Calculated properties

HSE06 hybrid DFT run on (110)-oriented NbNiAl2 surface in P4/mmm, 6.0 Å thick film finished: work function = 4.56 eV
r2SCAN+SOC run on (100)-oriented NbWMo3 surface in I4mm, 11.1 Å thick film finished: work function = 3.91 eV
r2SCAN meta-GGA run on Sc2Ni2In, (100) film, about 7 Å thick (on the ordered crystal's own axes), with Pd for the outermost Ni finished: work function = 3.46 eV
optB88-vdW run on (100)-oriented IrAgGe2 surface in Pmn21, 7.4 Å thick film finished: work function = 4.32 eV
HISS run on Y2Ni2Sn, film with its surfaces parallel to the (010) planes, ca. 11 Å thick, outermost nickel exchanged for palladium finished: work function = 3.76 eV
DFT (PBEsol) run on (100)-oriented HfAuAg surface in P4/nmm, 6.9 Å thick film finished: work function = 3.82 eV
HSE06 hybrid DFT run on (110)-oriented tetragonal CeC2 surface in I4/mmm, 13.1 Å thick film finished: work function = 2.47 eV [experiment: CeC2 (I4/mmm): work function 2.49 eV]
r2SCAN meta-GGA run on (110)-oriented Nb4Mo3Cr surface in P4/mmm, 4.5 Å thick film (remark: doubtful) finished: work function = 4.41 eV
DFT (PBEsol) run on (11-20)-oriented Nb2CSb surface in R-3m, 8.2 Å thick film finished: work function = 4.06 eV
r2SCAN+rVV10 run on ZrNiBi in F-43m, (110) surface, 11.0 Å film finished: work function = 4.15 eV
r2SCAN+rVV10 run on (101)-oriented Ti3MoCo2 surface in P4/mmm, 5.7 Å thick film finished: work function = 4.15 eV
r2SCAN meta-GGA run on (110)-oriented MoRu3Al2 surface in P4/mmm, 8.4 Å thick film finished: work function = 4.76 eV